First-principles data

Crystal  Case  Theory  Remark  Result
aqueous cleavage of the Si-N bond of Si(OSi(OH)3)(OH)2-NHSiH3 (a cluster model of nitride with silica on it) by HF2⁻ with NH4⁺  3 further explicit waters, etchant at 1 mol/L, its parts already together, associative path  ωB97M-V/SMD//B3LYP-D4  this method missed its lab check  Gibbs energy change ΔG for forming the prereaction complex from the separated reactants at 25 °C 10.9 kJ/mol; relative Gibbs energy of TS1 (Si-F formation, 25 °C, separated reactants taken as zero) 43.0 kJ/mol; relative Gibbs energy of the intermediate adduct (25 °C, separated reactants taken as zero) -7.0 kJ/mol; Gibbs free energy change ΔG on going from the separated reactants to the second TS (Si–N scission) at 25 °C -4.6 kJ/mol; Gibbs free energy of the product complex relative to the separated reactants at 25 °C -33.6 kJ/mol
oxidation of the Si-Si bond in the silicon cluster model SiH(SiH3)(OH)-SiH3 by aqueous H2O2/HF  3 further explicit waters, etchant at 1 mol/L, its parts already together, one-step oxidation  PBE0-D3(BJ)/SMD//B3LYP-D4  this method missed its lab check  Gibbs energy change ΔG for forming the prereaction complex from the separated reactants at 25 °C 13.4 kJ/mol; TS free energy vs. isolated reactants (2 new Si-O bonds, Si-Si and O-O cleaved, 3 H transfers) at 25 °C 86.9 kJ/mol; Gibbs free energy of the product complex relative to the separated reactants at 25 °C -492.5 kJ/mol
reaction of aqueous OH⁻ with Si(SiH3)3-Br (a cluster model of Si after halogen etching) that breaks the Si-Br bond  6 further explicit waters, etchant at 1 mol/L, direct path with no adduct  r2SCAN-D4/SMD//B3LYP-D4  this method missed its lab check  Gibbs energy change ΔG for forming the prereaction complex from the separated reactants at 25 °C 31.4 kJ/mol; Gibbs free energy of the product complex relative to the separated reactants at 25 °C -81.8 kJ/mol
cleavage of the scandium-nitrogen (Sc-N) bond of the ScN model cluster Sc(OH)F(H2O)-NHSc(OH)2(H2O) by H2O2 in water, the O-O bond of H2O2 remaining whole  3 further explicit waters, etchant at 1 mol/L, a path on which the metal first binds the new group  ωB97M-V/SMD//B3LYP-D4  this method missed its lab check; includes the metal's uptake of water; the metal may hold too few waters; forms with a further bridge, which can be much lower, were left out  Gibbs energy change ΔG for forming the prereaction complex from the separated reactants at 25 °C -75.1 kJ/mol; activation free energy ΔG‡ from the isolated reactants to TS1 at 25 °C (H transfer with formation of the Sc-O bond) -44.6 kJ/mol; Gibbs free energy of the intermediate (bond intact, new non-water ligand on the metal) relative to the separated reactants at 25 °C -94.7 kJ/mol; ΔG‡ of the second TS (Sc–N scission with H transfer, 25 °C) measured from the separated reactants -41.3 kJ/mol; Gibbs free energy of the product complex relative to the separated reactants at 25 °C -152.0 kJ/mol